Task: estimate the GGA-PBEsol result for Mg2YAu(001) (space group Cmcm, #63) (t_film = 12.0 Å).
Answer: E_surf 1.0 J/m²

Task: estimate the GAM result for the (100) surface of Hg3ZnTe4 (space group I-42m) (16.0 Å film) (remark: doubtful: it includes the strain energy of another functional's geometry).
Answer: E_surf 0.2 J/m²